α-quartz SiO2(0001) with 9.7 geminal silanols per nm², recoil ejection of O from the surface, kick along the outward normal to the O atom, which has 2 O-Si bonds to the surface and lies 1.51 Å below the highest atom, 1.44 nm² cell at 0 K, one trajectory after a recoil of 12.93 eV
functional: r2SCAN molecular dynamics
rise of the O (at 4.45 fs): 0.54 Å
rise of the O (at 9.51 fs): 1.06 Å
rise of the O (at 15.72 fs): 1.58 Å
rise of the O (at 22.21 fs): 2.01 Å
rise of the O (at 31.15 fs): 2.51 Å
rise of the O (at 43.15 fs): 3.04 Å

gaseous TaHCl, name: chlorohydridotantalum
functional: binary-encounter-Bethe (BEB) theory on Hartree-Fock orbitals with an ωB97M-V threshold
remark: not checked against measurements; Hartree-Fock's electronic state may differ from DFT's; a ground state's spin is unsure
electron-impact ionization rate coefficient (Maxwellian electrons, kT = 2 eV): 5.6e-16 m³/s
electron-impact ionization rate coefficient (Maxwellian electrons, kT = 3 eV): 3.5e-15 m³/s
electron-impact ionization rate coefficient (Maxwellian electrons, kT = 5 eV): 1.8e-14 m³/s
electron-impact ionization rate coefficient (Maxwellian electrons, kT = 10 eV): 7.9e-14 m³/s

a single Nb adatom on Nb(110)
functional: DFT-PBEsol
remark: the same calculation in r2SCAN+rVV10 missed its lab check on metal adatoms; functionals disagree on its spin
adsorption energy from the free atom (negative if bound): -6.141 eV

CH3N(CH2)CHC(CH2)O dissociation into CH3NCHC(CH2)O and CH2 on the Ni-terminated (100) surface of δ-Ni2Si (lattice axes b < a < c)
functional: RPBE//rev-vdW-DF2
activation barrier from the adsorbed reactant: 1.14 eV

Si(100)-(2×1):Cl with one Cl per dimer atom, reaction B2H6 → B2H5* + H* (opening one of the surface's Si-Si bonds), 1.18 nm² cell
functional: r2SCAN+rVV10
remark: not checked against measurements
reaction energy (from the separated reactants to the adsorbed products): 0.90 eV

clean β-Ga2O3(010) surface, O atom (in C5H7O2; bonded to C, and to Ga of the surface; one of 2 alike) of reacted acetylacetone (enol) (split into C5H7O2 (on Ga) and H (on O)), coverage 0.73 per nm²
functional: r2SCAN on r2SCAN+rVV10 geometries
remark: the surface is metastable, as it has a lower form; other products may be lower
Bader charge of O (ground state): -1.22 e
Bader charge of O (with the core hole, counting its charge): -0.74 e
adsorbate's gain of Bader electrons with the core hole (which overstates the charge transfer): 0.21
range of the initial-state O 1s shifts over the like atoms (highest less lowest): 0.25 eV

fcc Cu(111)/hcp Ru(0001) interface, the lowest in energy of 3 small samples, listed from the bottom up, matched at 13:12 surface cells, strained by up to 1.4%, each crystal's close-packed rows turned from the last one's by 16°, with about 50% of the atoms exchanged at random between the two interfacial planes
functional: PBEsol + Landauer transport
remark: the same calculation in r2SCAN missed its lab check on sharp joins of pure metals; the mixing is imposed, and needn't be stable
specific resistance: 0.975 fΩ m²
mean electron reflection probability (incident from the lower Cu): 47.5 %
mean electron reflection probability (incident from the upper Ru): 66.1 %
Landauer conductance per area: 0.5824 ×10¹⁵ S/m²

splitting of surface-bound CH3CH2CH into surface-bound CH3CH2C and one hydrogen adatom on the silicon/titanium-terminated (131) face of C54 TiSi2 (a-axis shortest, c-axis longest)
functional: r2SCAN+rVV10//rev-vdW-DF2
remark: not checked against measurements
reaction energy (each species adsorbed separately): 0.24 eV

tetrapalladium sulfide (P-421c, #114), r2SCAN structure
functional: r2SCAN+SOC
product ρλ of resistivity and mean free path (constant mean free path, along a): 18.7 ×10⁻¹⁶ Ω m²
product ρλ of resistivity and mean free path (constant mean free path, along c): 35.5 ×10⁻¹⁶ Ω m²
product ρλ of resistivity and mean free path (constant mean free path, from the conductivity's mean over directions): 22.2 ×10⁻¹⁶ Ω m²

gas-phase reaction Sc(N(CH3)2)3 → Sc(CH3NCH2)(N(CH3)2) + HN(CH3)2
functional: CCSD(T)//PBE0-D3(BJ)
remark: not checked against measurements
reaction enthalpy at 298 K: 255.6 kJ/mol

HfRh3 (Pm-3m), averaged over orientations, single crystal with fully diffuse surfaces
functional: r2SCAN+SOC + a Boltzmann size-effect model
remark: not checked against measurements; its bulk resistivity comes from a calculation that missed its lab check
thin-film resistivity at 295 K (5 nm thick): 19.5 μΩ cm
thin-film resistivity at 295 K (10 nm thick): 15.7 μΩ cm
thin-film resistivity at 295 K (20 nm thick): 13.6 μΩ cm
thin-film resistivity at 295 K (50 nm thick): 12.4 μΩ cm

amorphous indium gallium oxide with an atomic In:Ga ratio of 1:1, O atom (bonded to 3 Ga; 2.82 Å from the defect) at interstitial H (charge -1; as a hydroxyl; nearest metals Ga at 2.4 Å, Ga at 2.4 Å, Ga at 2.6 Å, In at 2.9 Å and In at 3.1 Å)
functional: HSE06 on r2SCAN geometries
remark: such values missed their lab check; a learned potential made the glass; it may ionize in a larger cell; metals trap two of the electrons, and in HSE06 such forms are almost never as stable as charge +1; includes a lasting rearrangement of the glass
quadrupole coupling C_Q of ¹⁷O: 5.14 MHz